DFT results

* triclinic SrAlSi5O2N7 (P1, No. 1): r2SCAN Pugh's ratio B/G 2.03, longitudinal sound velocity vL 8.77 km/s, transverse sound velocity 4.78 km/s, average sound speed v_avg 5.33 km/s, characteristic Debye temperature Θ 690 K, glass limit of κ_lat 1.9 W/m-K